Relaxed structures from a DFT study of the reaction HCOOH* → HCO* + OH* on Ir(211) precovered with 12.8 F per nm²

They can include metastable forms and reference structures, such as a clean host or a free molecule. Learned potentials proposed many of the starting structures, and made any amorphous part.

A slab (F14Ir72), relaxed in rev-vdW-DF2 with the first 36 atoms held:
86
Lattice="10.5678 0 0 -2.1136 10.3543 0 0 0 25" pbc="T T F"
Ir 9.511 0.863 6
Ir 7.397 2.589 6
Ir 5.284 4.314 6
Ir 3.17 6.04 6
Ir 1.057 7.766 6
Ir -1.057 9.492 6
Ir 3.523 0 6.788
Ir 1.409 1.726 6.788
Ir -0.705 3.451 6.788
Ir 7.75 5.177 6.788
Ir 5.636 6.903 6.788
Ir 3.523 8.629 6.788
Ir 5.988 0.863 7.575
Ir 3.875 2.589 7.575
Ir 1.761 4.314 7.575
Ir -0.352 6.04 7.575
Ir 8.102 7.766 7.575
Ir 5.988 9.492 7.575
Ir 0 0 8.363
Ir 8.454 1.726 8.363
Ir 6.341 3.451 8.363
Ir 4.227 5.177 8.363
Ir 2.114 6.903 8.363
Ir 0 8.629 8.363
Ir 2.466 0.863 9.151
Ir 0.352 2.589 9.151
Ir 8.806 4.314 9.151
Ir 6.693 6.04 9.151
Ir 4.579 7.766 9.151
Ir 2.466 9.492 9.151
Ir 7.045 0 9.938
Ir 4.932 1.726 9.938
Ir 2.818 3.451 9.938
Ir 0.705 5.177 9.938
Ir -1.409 6.903 9.938
Ir 7.045 8.629 9.938
Ir 9.504 0.838 10.722
Ir 7.377 2.567 10.726
Ir 5.28 4.289 10.712
Ir 3.147 6.033 10.707
Ir 1.025 7.74 10.738
Ir -1.07 9.467 10.73
Ir 9.851 3.44 11.434
Ir 1.41 1.689 11.483
Ir 7.718 5.18 11.482
Ir 5.609 6.883 11.508
Ir 3.5 8.611 11.508
Ir 1.402 10.334 11.509
Ir 5.987 0.864 12.335
Ir 3.877 2.596 12.337
Ir 1.796 4.314 12.271
Ir -0.341 6.056 12.313
Ir 8.079 7.75 12.321
Ir 5.957 9.493 12.293
Ir 6.381 3.498 13.049
Ir 4.217 5.161 13.032
Ir 0.023 0.036 13.067
Ir 8.513 1.781 13.053
Ir 2.144 6.94 13.064
Ir 0.016 8.682 13.093
Ir 0.349 2.624 13.731
Ir 2.477 0.9 13.803
Ir 8.839 4.339 13.752
Ir 6.692 6.055 13.823
Ir 4.591 7.753 13.806
Ir 2.488 9.515 13.809
Ir 4.879 1.669 14.613
Ir 2.773 3.477 14.576
Ir 0.592 5.044 14.559
Ir 9.065 6.774 14.594
Ir 6.969 8.546 14.563
Ir 4.884 10.258 14.618
F 8.334 1.474 15.143
F 6.282 3.157 15.115
F 1.774 6.625 15.127
F -0.259 8.344 15.146
F 8.246 10.062 15.156
F 4.2 7.252 15.62
F 2.129 9.095 15.645
F 2.107 0.621 15.678
F 6.276 5.616 15.654
F 5.883 0.747 16.203
F 3.887 2.739 16.156
F 1.597 4.184 16.193
F 5.93 9.239 16.206
F 8.829 6.565 16.484
